{"compound": "(211)-oriented ordered AlSb₀.₅As₀.₅ surface", "space_group": "I-42d", "method": "r2SCAN+rVV10", "γ_surf [J/m^2]": 0.9}
{"compound": "(10-10)-oriented scandium tellurate surface", "space_group": "P321", "method": "DFT (r2SCAN)", "γ_surf [J/m^2]": 1.5}
{"compound": "MgCd3Sb8Si2Br16", "space_group": "P-3m1", "system": "(0001) surface", "method": "r2SCAN+rVV10", "γ_surf [J/m^2]": 0.1}
{"compound": "(110)-oriented BeSiAs₂ surface", "space_group": "Pna2₁", "method": "DFT (r2SCAN)", "γ_surf [J/m^2]": 0.9}
{"compound": "(111)-oriented LiAl₅Sb₄Te₂ surface", "space_group": "C2", "method": "r2SCAN+rVV10", "remark": "may be polar", "γ_surf [J/m^2]": 0.7}
{"compound": "(110)-oriented intermetallic NbFe₂Ni₈Ga₅ surface", "space_group": "P4/mmm", "method": "DFT (r2SCAN)", "γ_surf [J/m^2]": 1.6}
{"compound": "Ta₂Co₂AlSb (tantalum cobalt aluminum antimonide)", "space_group": "I-42d", "system": "(111)-oriented surface, no spin", "method": "r2SCAN+rVV10", "remark": "may be polar", "γ_surf [J/m^2]": 2.8}
{"compound": "Li₂Mo₂Se₃ (lithium molybdenum selenide)", "space_group": "P-1", "system": "(001)-oriented surface", "method": "DFT (r2SCAN)", "γ_surf [J/m^2]": 0.2}
{"compound": "(102)-oriented intermetallic Ag₄Cd₂Al₃ surface", "space_group": "Amm2", "method": "DFT (r2SCAN)", "γ_surf [J/m^2]": 0.7}
{"compound": "(10-10)-oriented intermetallic YZrRe₄ surface", "space_group": "P6₃mc", "method": "DFT (r2SCAN)", "γ_surf [J/m^2]": 2.5}
{"compound": "Sr4H2O3", "space_group": "R-3m", "system": "(0001) surface", "method": "DFT (r2SCAN)", "γ_surf [J/m^2]": 0.3}
{"compound": "Ba3Sc2Te2O12", "space_group": "P42/mcm", "system": "(102) surface", "method": "DFT (r2SCAN)", "γ_surf [J/m^2]": 1.2}
{"compound": "Bi2Ge2S5", "space_group": "Pnma", "system": "(201) surface", "method": "DFT (r2SCAN)", "remark": "may be polar", "γ_surf [J/m^2]": 0.2}
{"compound": "KSrPO4", "space_group": "Pnma", "system": "(101) surface", "method": "DFT (r2SCAN)", "γ_surf [J/m^2]": 0.7}
{"compound": "Nd2Zr2O7", "space_group": "Fd-3m", "system": "(111) surface", "method": "DFT (r2SCAN)", "remark": "may be polar", "γ_surf [J/m^2]": 1.6}
{"compound": "HfTi₂Mo₃C₆ (hafnium titanium molybdenum carbide)", "space_group": "R3m", "system": "(10-11)-oriented surface", "method": "DFT (r2SCAN)", "γ_surf [J/m^2]": 3.1}
{"compound": "(10-14)-oriented molybdic anhydride surface", "space_group": "R3c", "method": "r2SCAN+U", "γ_surf [J/m^2]": 0.7}
{"compound": "CdZnIn4Se4S4", "space_group": "F-43m", "system": "(100) surface", "method": "DFT (r2SCAN)", "γ_surf [J/m^2]": 0.5}
{"compound": "(101)-oriented C49 titanium disilicide surface", "space_group": "Cmcm", "method": "DFT (r2SCAN)", "γ_surf [J/m^2]": 1.7}
{"compound": "(001)-oriented vanadium dioxide fluoride surface", "space_group": "C2/c", "method": "r2SCAN+U+rVV10", "γ_surf [J/m^2]": 0.2}
{"compound": "akimotoite (MgSiO3)", "space_group": "R-3", "system": "(10-11) surface", "method": "DFT (r2SCAN)", "γ_surf [J/m^2]": 1.3}
{"compound": "Tb₄Zr₂N₅ (terbium zirconium nitride)", "space_group": "P-3m1", "system": "(01-12)-oriented surface", "method": "DFT (r2SCAN)", "γ_surf [J/m^2]": 1.4}
{"compound": "RbCaCl3", "space_group": "Pnma", "system": "(121) surface", "method": "r2SCAN+rVV10", "γ_surf [J/m^2]": 0.4}
{"compound": "Ti3CuSi3", "space_group": "Cmcm", "system": "(114) surface", "method": "DFT (r2SCAN)", "γ_surf [J/m^2]": 1.8}